WCl5 adsorbate on a clean RuAl(110) substrate (coverage 1.00 per nm², intact) was studied in rev-vdW-DF2 (remark: at best metastable, as a reacted form is lower in r2SCAN+rVV10), where its d_min(W_ads-Al_surf) equals 2.56 angstrom.